Calculated properties

Compound & Case & Theory & Distance from the Ba atom to its nearest neighbour, Si (charge +5) [Å] & Displacement of the Ba atom from the lattice site (charge +5) [Å] & Distance from the Ba atom to its nearest neighbour, Si (charge +4) [Å] & Displacement of the Ba atom from the lattice site (charge +4) [Å] & Distance from the Ba atom to its nearest neighbour, Si (charge +3) [Å] & Displacement of the Ba atom from the lattice site (charge +3) [Å] \\
\hline
4H-silicon carbide & Ba(C) center, on the 2b site with 4 Si neighbours at a mean 1.88 Å & HSE06 & 2.70 & 0.04 & 2.69 & 0.12 & 2.72 & 0.06 \\